DFT results

Formula  Symmetry  System  Functional  Remark  Result
orthorhombic YZr5Zn6  No. 71  neutral Zn vacancy (VZn) (next to 1 Y, 6 Zn and 7 Zr), 24-atom supercell  r2SCAN  -  maximum atomic displacement in the host lattice 0.122 Å
Al8N4AsP3  Cm  -  r2SCAN  -  enthalpy of formation -0.88 eV/atom
rhombohedral Cu2TeBr6  No. 148  neutral Br vacancy (VBr), 36-atom supercell  r²SCAN+D3(BJ)  -  total spin magnetic moment of the cell 1 μ_B; maximum site-projected spin moment 0.338 μ_B
orthorhombic Pd8In2Bi  No. 65  In-site Zn (ZnIn), substitution level 1/6  PBEsol  -  substitution energy E_sub 0.72 eV
hexagonal TiTaAl(10-10) surface  No. 194  thickness t = 7.9 Å  HSE06  doubtful: it includes the strain energy of another functional's geometry  surface energy γ 2.66 J/m^2
tetragonal SrCaZnN2  No. 107  -  AM05  -  volume per atom 17.4 Å3/atom
CaGaBSnO6  R3  -  LDA  -  Debye temperature (elastic) 480.3 K
Cu2Ge  P4/nmm  (100) surface, 9.2 Å film  HISS  doubtful: it includes the strain energy of another functional's geometry  surface energy γ 1.17 J/m^2
trigonal InGaSeTe  No. 156  -  HISS  -  calculated electronic band gap 0.94 eV
trigonal ZrMoSe3Te  No. 156  Se-site As (AsSe) (site 2 of 3), substitution level 1/12  r²SCAN+rVV10  -  cell parameter a 3.540 Å; cell length c 13.27 Å; mean dopant-site bond length (CN = 3) 2.569 Å; change in cell volume per atom -0.222 %
tetragonal LaAu2Ag2(100) surface  No. 139  thickness t = 8.0 Å  LDA  doubtful: it includes the strain energy of another functional's geometry  surface energy γ 1.25 J/m^2
rhombohedral BiFeO3  R3c  P substituting for Fe, 1 in 6  HISS  doubtful  calculated largest Eg near the Fermi energy 3.262 eV